GaN (gallium(III) nitride), Mn_Ga–Sc_Ga complex, charge 0, spin 2, about Cs symmetry, nucleus: Ga with 4 N at 1.94 to 1.95 Å, 3.28 Å from the atom with the most spin, mean of 2 alike
functional: DFT-HSE06
remark: the isotropic part lacks core polarization
principal ⁶⁹Ga hyperfine value (smallest in size): 10.4 MHz
principal ⁶⁹Ga hyperfine value (middle in size): 11.1 MHz
principal ⁶⁹Ga hyperfine value (largest in size): 12.9 MHz

the reaction Rh(EtCp)(chd)(g) + 13 HCOOH(g) → Rh(s) + 26 CO(g) + 43/2 H2(g), chd: 1,3-cyclohexadiene
functional: ωB97M-V with measured sublimation enthalpies
remark: this method missed its lab check
reaction enthalpy at 298 K: 20.24 eV

C-substituted perovskite BaTiO₃ (1 C on Ti sites per 8 formula units), equilibrium R3m lattice, pseudocubic axes a, b, c from shortest to longest
functional: DFT (LDA)
remark: not checked against measurements; functionals give different forms of the perovskite cell; includes local shifts around the defects
mean polar displacement of Ti along a: 0.094 Å
mean polar displacement of Ti along b: 0.094 Å
mean polar displacement of Ti along c: 0.094 Å

the aqueous cleavage of the Si-Br bond of SiH2(SiH3)-Br (a cluster model of silicon after a halogen's etch) by HF2⁻, 3 further explicit waters, etchant at 1 mol/L, associative path
functional: ωB97M-V/SMD//B3LYP-D4
remark: this method missed its lab check; the change with temperature is unreliable; rough, as its top isn't a saddle
Gibbs energy barrier at 80 °C (largest rise from the reactants or any minimum reached first): 34.4 kJ/mol
log10 of the Eyring rate per bond in s⁻¹ (80 °C, 1 mol/L of etchant): 7.8

a bilayer of WSSe (Se-W-S from the bottom) on WSSe (S-W-Se from the bottom) sliding from AbA BcB to AbA CaC stacking, at -4% biaxial strain, sites lettered from the bottom, anions in capitals
functional: rev-vdW-DF2
remark: not checked against measurements; sensitive to the choice of valence shells
interlayer binding energy: 23.21 meV/Å²
sliding barrier: 11.96 meV per unit cell
sliding barrier per area: 1.433 meV/Å²
peak interlayer shear stress: 403 MPa

gaseous Cu(PMe3), name: (trimethylphosphine)copper
functional: G0W0@ωB97X-D3(BJ)//ωB97X-D3(BJ)
remark: not checked against measurements
binding energy of occupied level 7 (counted from the highest, with levels of like energy grouped): 11.0 eV
binding energy of occupied level 8 (counted from the highest, with levels of like energy grouped): 12.5 eV
binding energy of occupied level 9 (counted from the highest, with levels of like energy grouped): 14.3 eV
binding energy of occupied level 10 (counted from the highest, with levels of like energy grouped): 14.8 eV
binding energy of occupied level 11 (counted from the highest, with levels of like energy grouped): 15.5 eV
binding energy of occupied level 12 (counted from the highest, with levels of like energy grouped): 15.9 eV

FeF₃(01-12) at its fivefold site, reaction Fe(CH3)* + 2 F* → Fe vacancy + FeF2(CH3)(g) at a top Fe atom (originally bonded to 5 F), simulation cell with a 1.33 nm² cross-section parallel to the surface
functional: RPBE//r2SCAN+rVV10
remark: not checked against measurements; its electronic state is in doubt
desorption energy of the etch product: 2.05 eV

OH-terminated amorphous InGaZnO₄ (6.9 OH nm⁻²), band of the bend of OH bonded to two Zn (mixed with the bend of OH bonded to Ga and In; the lower in wavenumber of 2 such; one mode per cell) at the reacting site after the step O-H* + AlMe3 → O-AlMe2* + CH4, cell covering 1.2 square nanometres
functional: r2SCAN+rVV10
remark: such values missed their lab check in r2SCAN+rVV10; one small patch, and a learned potential made the glass; the product may have lower forms
harmonic wavenumber: 785 cm-1
harmonic wavenumber with D in place of H: 573 cm-1

Ta diffusion along the Σ7 (21-30)[0001] symmetric tilt grain boundary in hcp Ru
functional: DFT-PBEsol
remark: the same calculation in r2SCAN missed its lab check
migration barrier of the pair of substitutional Ta and a vacancy on Ru sites (along [4-510]): 3.00 eV

clean TiN(100), one impact of a neutral 25 eV Kr atom, 0° incidence (along the surface normal), flight line 1.08 Å from N at the top and 1.12 Å from Ti 0.2 Å beneath the top, slab temperature 0 K, depth = distance below the highest host atom, negative if above
functional: r2SCAN molecular dynamics
remark: one trajectory, not a mean
gain in potential energy (at 51.3 fs): 13.11 eV
gain in potential energy (at 92.9 fs): 18.97 eV
gain in potential energy (at 157.5 fs): 9.99 eV
gain in potential energy (at 174.3 fs): 6.54 eV
gain in potential energy (at 190.5 fs): 6.85 eV
gain in potential energy (at 219 fs): 6.93 eV

AlSc [Pm-3m], B trapped at a vacancy of Sc, B coordination: 4 Al + 3 Sc, vacancy E_f included, reference states: α-B (rhombohedral) and pure Sc
functional: DFT-r2SCAN
remark: not checked against measurements; a site further from the vacancy may bind it more
solution energy (without zero-point energy): 2.66 eV

Na_Ru substitutional defect in amorphous Ru₇₂B₂₈, avg. over sites
functional: DFT-r2SCAN
remark: not checked against measurements; a learned potential made the glass
substitution energy (against bulk Na and bulk Ru): 1.91 eV

the gas-phase oxygen transfer Ir(Me-amd)(CO) + N2O → IrO(Me-amd)(CO) + N2, Me-amd: N,N'-dimethylacetamidinate
functional: ωB97X-D3(BJ)
activation entropy at 298 K and 1 bar (from separated reactants, singlet path): -171.8 J/(mol K)
zero-point contribution to the activation enthalpy (from separated reactants, singlet path): -1.5 kJ/mol

monoclinic hafnium dioxide [P2₁/c], Zr_Hf–V_O complex, charge +1, spin 1/2, on the O site with 3 Hf at a mean 2.08 Å, about C1 symmetry, nucleus: Hf with 7 O at 2.05 to 2.25 Å, 3.4 Å from the atom with the most spin
functional: r2SCAN on HSE06 geometries
net spin on the atom (in its Voronoi cell): 0.005 electrons

zircon-type ZrSiO₄, V_O–Hᵢ complex, charge 0, spin 1/2, about Cs symmetry, nucleus: Si with 4 O at 1.63 Å, 3.62 Å from the atom with the most spin
functional: DD-PBE0 on HSE06 geometries
remark: this charge is never the stable one; the isotropic part lacks core polarization
isotropic ²⁹Si hyperfine coupling a: -33.3 MHz
axial ²⁹Si hyperfine coupling b (A∥ = a + 2b): -0.83 MHz

cristobalite-like GeSe2 [I-42d], Pt on Ge's site
functional: DFT-HSE06
remark: a further charge may be stable; a lower state may be missing
highest stable charge: 1 e

TaC (tantalum monocarbide) [Fm-3m], vacancy-mediated Pd diffusion, on the C sublattice, in a pair with one C vacancy
functional: RPBE on r2SCAN geometries
remark: the same calculation in r2SCAN missed its lab check
activation energy of diffusion at a fixed vacancy concentration: 2.93 eV

one Ca atom on suspended single-layer 1H-MoSe₂ with one O substituting for Se on the upper side, at the saddle point for penetration through the sheet
functional: r2SCAN+rVV10
height above the sheet's mid-plane: -1.94 Å
Bader charge of Ca: 1.41 e
Hirshfeld moment of Ca: 0.09 μB
net spin moment: 0.0 μB
shortest Ca-Se distance: 2.55 Å
shortest Ca-Mo distance: 2.94 Å

pristine rutile GeO₂(110) after substitution of 2 Br for each of 3.7 O/nm², simulation cell with a 1.07 nm² cross-section parallel to the surface
functional: r2SCAN+rVV10
remark: a rebuilt layer, which a real surface needn't reach; sensitive to the slab's thickness; this coverage is unstable against its neighbours, or a lower structure was missed
mean Bader charge before the modification (surface Ge bonded to 1 Br of the added atoms): 2.54 e
mean Bader charge after the modification (surface Ge bonded to 1 Br of the added atoms): 2.34 e
mean length of the intact back bonds to O before the modification (surface Ge bonded to 1 Br of the added atoms): 1.917 Å
mean length of the intact back bonds to O after the modification (surface Ge bonded to 1 Br of the added atoms): 1.894 Å

bare, distorted (100) surface of cubic TaN, C atom (in CH3O; bonded to 3 H and O) of reacted SiMe3(OMe) (split into C3H9Si (on N) and CH3O (on Ta)), θ = 0.65 nm⁻²
functional: PBEsol ΔSCF on r2SCAN+rVV10 geometries
remark: not checked against measurements; the thin slab distorts; the surface is metastable, as it has a lower form; the slab is probably too thin, so it may be 0.4 eV off; other products may be lower
core-level C 1s binding-energy shift (relative to C bonded to 3 H and O in gaseous SiMe3(OMe), after adding the adsorbate-free surface's work function): -2.03 eV

polar orthorhombic (Pca21) ZrO2 with Y on 3.12% of the cation sites and Cl on 1.56% of the anion sites, stress-free, one quasi-random Zr31YO63Cl cell
functional: DFT-r2SCAN
mean static permittivity (at fixed strain): 26.0
static permittivity along the long axis a (at fixed strain): 22.1
static permittivity along b (at fixed strain): 28.1
static permittivity along the polar axis c (at fixed strain): 27.9

bare monoclinic ZrO2(-111), etch step SF4(g) → F (on 1 Zr) + SF3 (on 1 O and 2 Zr) (SF4 breaking its S-F bond), 1.33 nm² cell
functional: r2SCAN+rVV10
remark: not checked against measurements
adsorption energy before reaction (negative if bound): -0.94 eV
reaction energy (from the separated reactants to the product): -3.06 eV

cluster of 6 Ru atoms on Si(111) with each top Si atom bonded to one CH₃, energetically best mounded or standing shape
functional: r2SCAN+rVV10
remark: may include a change of the surface itself; an atom lies within the surface; the lowest form lies wholly beneath the top layer
shortest Ru-Ru distance within the cluster: 2.79 Å
shortest distance to a surface Si atom: 2.30 Å
net Hirshfeld spin moment on the cluster: 0.0 μB
adhesion energy against the free cluster frozen in this shape (positive if bound): 26.60 eV

amorphous Ga-Zn oxide (Ga:Zn = 5:1), H atom (of a hydroxyl; nearest O at 1.009 and 1.55 Å; its O has Ga at 2.03 Å (which has 5 O), Zn at 2.09 Å (5 O), Ga at 2.10 Å (4 O)) at interstitial H (charge -1; as a hydroxyl; nearest metals Ga at 2.3 Å, Ga at 2.4 Å, Ga at 2.4 Å, Zn at 2.7 Å and Ga at 3.1 Å)
functional: DFT-r2SCAN
remark: such values missed their lab check, which had only other elements; a learned potential made the glass; metals trap two of the electrons; includes a lasting rearrangement of the glass
quadrupole coupling C_Q of ²H: 0.172 MHz
field-gradient asymmetry η: 0.14